First-principles data

vdW-DF-C09 run on Ca1 Hf1 Ir1(100) surface (P4/nmm, #129), 9.0-Å-thick slab (remark: doubtful: it includes the strain energy of another functional's geometry) finished: surface energy per unit area = 1.6 J/m²
DFT (PBEsol) run on Ag1 S2 Y1, (001)-oriented film, thickness: approx. 12 Å, indexing: ordered cell, substitution: Te for outermost S finished: valence band maximum below the vacuum level = 5.5 eV
r2SCAN meta-GGA run on TiGeO4 (P21212), neutral Ti-on-Ge antisite, 24-atom cell, from the pure elements finished: defect formation enthalpy ΔH_f = -4.7 eV
HSE06 hybrid DFT run on Al1 Ga2 In2 Sb5(100) surface (I-4m2, #119), 8.9-Å-thick slab finished: theoretical direct band gap = 1.164 eV
DFT (PBEsol) run on C1 Hf1 N1 Ti1 (P4mm, #99), substitutional O on the C site (OC) (site 1 of 3), 1 of 12 replaced finished: ΔE_sub = -3.7 eV
r2SCAN meta-GGA run on Ag1 Cu4(101) surface (P4/mmm, #123), 10.6-Å-thick slab finished: avg. NN distance r_NN = 2.497 Å, separation of the film's two opposite outermost atomic planes = 10.17 Å, shortest interatomic distance = 2.409 Å
DFT (PBEsol) run on La8 Pt2 Ru3 (P-1, #2), neutral antisite Pt on the La sublattice (PtLa) (site 2 of 4), 26-atom supercell finished: near-Fermi-level density of states (DOS, window half-width ≈ 0.4 eV) = 0.648 states/eV per atom
HSE06 hybrid DFT run on InAs (P42/mnm), neutral In interstitial, 32-atom cell finished: theoretical largest eigenvalue gap in the neighborhood of the Fermi level = 0.399 eV, theoretical HOMO-LUMO energy gap ΔE_HL = 0.000 eV [measured: undoped InAs (phase not stated): band gap 0.36 eV (300 K, thermal band gap)]
r2SCAN meta-GGA run on Be1 Hg4 Se5 (I-4, #82) finished: theoretical HOMO-LUMO energy gap ΔE_HL = 0.120 eV
TM run on Au2 Ca1 Mg1(110) surface (P4/mmm, #123), 12.1-Å-thick slab (remark: doubtful: it includes the strain energy of another functional's geometry) finished: surface energy per unit area = 0.9 J/m²
r2SCAN meta-GGA run on Fe1 Sc1 Zr2(100) surface (Pnma, #62), 9.4-Å-thick slab finished: surface energy per unit area = 1.8 J/m²
r2SCAN meta-GGA run on Ge3 Se4 Te1 Y8 (R-3m, #166) finished: unit-cell edge length a = 8.329 Å, lattice parameter c = 20.35 Å
r2SCAN meta-GGA run on Al1 As4 Ga6 Sb3 (P1, #1), neutral antisite Ga on the Sb sublattice (GaSb) (site 3 of 3), 28-atom supercell finished: mean outward relaxation of the nearest neighbours around the defect = -0.150 Å, maximum host-atom displacement = 0.173 Å
TM run on Al1 O3 Y1 (R-3c, #167), neutral vacancy on the Al sublattice (VAl), relative to the pure elements, supercell of 40 atoms (remark: doubtful: it includes the strain energy of another functional's geometry) finished: defect formation enthalpy ΔH_f = 12.5 eV
r2SCAN meta-GGA run on Al1 As1 In1 Sb1 (P3m1, #156) finished: heat of formation = -0.3 eV atom⁻¹
HSE06 hybrid DFT run on stannite-type Cu₂HgSnS₄ finished: volume = 22 Å³/atom